Calculated properties

| formula | space group | method | result |
|---|---|---|---|
| ordered Na2ZnSn0.5Ge0.5 | Amm2 | HSE | calculated band gap with SOC 0.00 eV |
| Ga2Cu7Ca3 | R-3m | r²SCAN | electric field gradient (EFG) Vzz at gallium nuclei -5.16 ×10²¹ V/m²; ηQ(Ga) 0.00; Ga quadrupolar coupling constant CQ (absolute value) 21.3 MHz; position of the highest-frequency peak in the gallium NQR spectrum 10.7 MHz |
| ZrMg2O4 | C2/m | r²SCAN shifted to the HSE06 gap | direct optical absorption onset E_onset at 1 μm⁻¹ 6.07 eV; calculated blueshift of the absorption onset from the bandgap 0.51 eV; direct optical absorption onset E_onset at 10 μm⁻¹ 6.42 eV; direct-transition absorption coefficient α(589 nm) 0.00 per μm; ideal solar conversion efficiency of a 0.5 micron thick PV cell without phonon-assisted absorption 0.0 % |
| C8H9NO9Zn | P-1 | r²SCAN+rVV10 | conduction-band effective mass 12.00 mₑ |